BeCdSe<sub>2</sub> (No. 8), -2.25% biaxial strain parallel to (010), zero out-of-plane strain by DFT-PBEsol => average of the two in-plane principal stresses (tension taken as positive) -3.834 GPa
AsLaP<sub>4</sub>Sc<sub>4</sub> (No. 44) by DFT-HSE06 => DOS within ~0.4 eV of E<sub>F</sub> 0.082 states/eV per atom, excess enthalpy over a mechanical mixture of Immm La<sub>5</sub>P<sub>4</sub>As and Immm Sc<sub>5</sub>P<sub>4</sub>As 81.89 meV per atom
ClN<sub>3</sub>Pb (No. 11), +2.4% strain along the [001] axis, no transverse cell relaxation by SG4 => orientationally averaged electronic relative permittivity ε<sub>r</sub>,∞ 5.201, zero-frequency electronic refractive index (directional average) 2.281
MnFeZn4 (P4/mmm) by PET-OMat-S (machine-learned potential) => G<sub>VRH</sub> 38.30 GPa, E<sub>VRH</sub> 101.1 GPa, single-crystal elastic constant C11 164.8 GPa, single-crystal elastic constant C12 32.40 GPa, single-crystal elastic constant C13 84.60 GPa, single-crystal elastic constant C33 110.2 GPa
CsKLi<sub>2</sub>Te<sub>4</sub>Zr (No. 3), in the CsKLi<sub>2</sub>ZrSe<sub>4</sub> lattice by WC => calculated E<sub>g</sub>^dir 1.337 eV
LiAgPb2Br6 (R3), on the lattice of LiAgPb2Cl6 by DFT-HSE06 => calculated E<sub>g</sub>^dir 4.029 eV
Ag<sub>2</sub>CdSSiTe<sub>3</sub> (No. 8) by DFT-PBEsol (remark: doubtful) => harmonic average of the effective mass of holes over crystal directions 0.487 m_e
half-Heusler GePtTi, +1.6% isotropic strain within the (001) plane by PBEsol+SOC => calculated bandgap energy 0.60 eV